DFT results

ReOs in Pmma / GGA-PBE / volumetric mass density 21.44 g/cm3 / signed distance to the hull of all other phases (positive above) -23 meV per atom / cohesion energy 8.22 eV per atom / DOS at the Fermi level 0.69 per eV per atom
Cu2CsI2Br in Cmcm / r²SCAN / volume per atom 33.9 A^3/atom
CrBrCl in Cm / r2SCAN+rVV10 / volumetric mass density 3.79 g/cm3 / cohesion energy 3.39 eV per atom
CNI in R3m / r2SCAN+D4 / lattice energy (E_latt) 63.6 kJ mol⁻¹ / non-dispersion-corrected lattice energy 46.0 kJ mol⁻¹
MnSrPF in P4/nmm / r²SCAN / largest atomic magnetic moment 3.74 μ_B / magnetisation μ0M 0.00 T / lowest energy among non-FM spin configurations, referenced to FM -559 meV per magnetic atom
Mg3Br4Cl2 in C2/m / r2SCAN+rVV10 / volumetric mass density 3.40 g/cm3 / signed distance to the hull of all other phases (positive above) 5 meV per atom / cohesion energy 3.42 eV per atom
Bi2Zn3 in Ia-3, non-spin-polarized / r²SCAN / volume per atom 27.2 A^3/atom
RuCa2O3Cl in Cmcm / r2SCAN+rVV10 / enthalpy of formation -2.31 eV per atom
MoTiCl6 in C2 / r2SCAN+U+rVV10 / enthalpy of formation -1.60 eV per atom
MnCs2P2O7 in Pmmn / r2SCAN+U / largest atomic magnetic moment 4.13 μ_B / magnetisation μ0M 0.00 T / lowest energy among non-FM spin configurations, referenced to FM -6 meV per magnetic atom
SnInCsCl6 in P2_12_12_1 / HSEsol / enthalpy of formation -1.43 eV per atom
Sn2Ir2La in P4/nmm / r²SCAN / enthalpy of formation -0.68 eV per atom